| Crystal | System | Theory | Mean distance between bonded lutetium and oxygen atoms [Å] | Mean distance between bonded lutetium and nitrogen atoms [Å] | Shortest intermolecular d(H···H) [Å] | Shortest intermolecular oxygen–hydrogen contact distance [Å] | Shortest intermolecular d(C···C) [Å] |
|---|---|---|---|---|---|---|---|
| solid Lu(C14H26NO2)3 (C14H26NO2 has SMILES COCCN=C(C=C([O-])C(C)(C)C)C(C)(C)C) | hypothetical molecular crystal, P21/c, primitive cell containing 4 f.u., structure prototype: the Er analog | rev-vdW-DF2 | 2.266 | 2.386 | 2.06 | 2.46 | 3.31 |